DFT results

Task: estimate the optB88-vdW result for tetragonal In$_{4}$NiCoSc$_{6}$ (I4/mmm) (remark: doubtful: it includes the strain energy of another functional's geometry).
Answer: mixing energy relative to Sc$_{3}$CoIn$_{2}$ and Sc$_{3}$NiIn$_{2}$ in the P4/mmm structure 0.046 meV atom⁻¹